First-principles data

## BaCu3O4 (space group Cmmm), -2.25% uniaxial strain along [100], other dimensions held
DFT-PBEsol results
remark: doubtful
magnetic moment: 0.05 μB/atom

## LaV₂O₆ (space group C2/m, No. 12), -1.5% isotropic strain within the (010) plane
vdW-DF2 results
magnetic moment: 0.11 μB/atom

## Ti₂FePtNi₄Pd₄ (space group P1, No. 1)
DFT-PBEsol results
magnetic moment: 0.41 μB/atom

## NbMoRuCo (space group F4̄3m, No. 216), under uniaxial strain of -2.4% in the [111] direction
DFT-PBEsol results
magnetic moment: 0.09 μB/atom

## LaFeSn2 (space group Cmcm)
DFT-r2SCAN results
magnetic moment: 0.63 μB/atom

## Fe₂Pt₂Ni₃ (space group Cmmm, No. 65), under uniaxial strain of +0.5% in the [100] direction
DFT-r2SCAN results
magnetic moment: 1.23 μB/atom

## IrPd₃Ni (space group Cm, No. 8)
DFT-PBEsol results
magnetic moment: 0.18 μB/atom

## C₈H₂₀AsLiO₄ (space group C2/c, No. 15), pressure: 3 GPa
mTASK results
magnetic moment: 0.06 μB/atom

## MgV₂O₄ (space group Cmcm, No. 63), (010)-layered antiferromagnetic order
BEEF-vdW results
magnetic moment: 0.00 μB/atom

## ScMnPd₆ (space group P4/mmm, No. 123)
HSE12s results
magnetic moment: 0.58 μB/atom

## Rh₂CoPtAl₄ (space group R3̄m, No. 166), biaxially strained by +2% in the (0001) plane, cell otherwise fixed
HISS results
magnetic moment: 0.23 μB/atom

## Pd₃Pt₂Fe₃ (space group R3̄m, No. 166)
DFT (LDA) results
remark: not the ground state
magnetic moment: 1.32 μB/atom

## Co₄Zn (space group I4/m, No. 87), spin spiral with a rotation angle of 120°
DFT-PBEsol results
magnetic moment: 0.00 μB/atom

## TiCoIrAg (space group P4₂22, No. 93)
DFT-PBEsol results
magnetic moment: 0.20 μB/atom

## Sc3Ag3VS8 (space group R-3m)
r2SCAN-L results
magnetic moment: 0.07 μB/atom

## ScMnPt₄ (space group F4̄3m, No. 216)
r2SCAN+rVV10 results
magnetic moment: 0.77 μB/atom